Calculated properties

## M'-lutetium orthotantalate, Y-on-Lu substitution (Y_Lu), 1 out of 4
GAM results
remark: doubtful: it includes the strain energy of another functional's geometry
substitutional energy: -0.29 eV

## Pb₅Sn₂Se₇ (C2/m, monoclinic), N-on-Se substitution (N_Se) (site 4 of 4), 1 out of 14
GAM results
remark: doubtful: the cells may differ in a second way, such as a distortion that only some of them made, so their differences needn't come from the stated change
substitutional energy: 3.41 eV

## TiMnCu₄Ga₂ (P4/mmm, tetragonal), Hf-on-Ti substitution (Hf_Ti), 1 out of 4
WC results
remark: doubtful: it includes the strain energy of another functional's geometry
substitutional energy: 0.03 eV

## Ga₅AlSn (P4/mmm, tetragonal), Pb-on-Sn substitution (Pb_Sn), 1 out of 4
DFT (r2SCAN) results
substitutional energy: -0.01 eV

## Nb₃Si₂ (P4/mbm, tetragonal), Ga-on-Nb substitution (Ga_Nb) (4-fold site), 1 out of 18
hybrid DFT (HSE06) results
substitutional energy: 1.25 eV

## BaZn₃Al₄ (P4/mmm, tetragonal), Sn-on-Al substitution (Sn_Al), 1 out of 16
DFT (PBEsol) results
remark: doubtful
substitutional energy: -0.14 eV

## 1T-platinum ditelluride, Ge-on-Te substitution (Ge_Te), 1 out of 18
r2SCAN+D3(BJ)-ATM results
substitutional energy: 0.36 eV

## ScIn₂AlO₆ (C2/m, monoclinic), N-on-O substitution (N_O) (3-fold site), 1 out of 24
r2SCAN+D3(BJ)-ATM results
remark: doubtful: it includes the strain energy of another functional's geometry
substitutional energy: 4.70 eV

## La₂InGe₂ (P4/mbm, tetragonal), Pb-on-In substitution (Pb_In), 1 out of 6
PET-OMAD-S (machine-learned potential) results
substitutional energy: 0.21 eV

## Zr₃MoRh₂ (P3̄m1, trigonal), Au-on-Rh substitution (Au_Rh) (site 1 of 3), 1 out of 12
DFT (PBEsol) results
substitutional energy: 0.76 eV

## tetragonal lanthanum orthovanadate, Se-on-vanadium substitution (Se_V), 1 out of 8
DFT (r2SCAN) results
substitutional energy: 8.58 eV

## Sc4NS (C2/m), B substituting for N, 1 in 6
DFT (r2SCAN) results
substitutional energy: 3.07 eV